formula  space group  case  functional  result
CsK2BiF6  R3  at 3 GPa  DFT-PBEsol  calculated minimum direct energy gap 4.838 eV
Mg2SeTe  R-3m  -  LAK  electron band mass 0.26 m_0
In3AlSb3As  Cm  -1.5% uniaxial strain along [100], other dimensions held  DFT-r2SCAN  calculated minimum direct energy gap 0.444 eV
TiPtPd2  P4/mmm  -  DFT-PBEsol  B0 228 GPa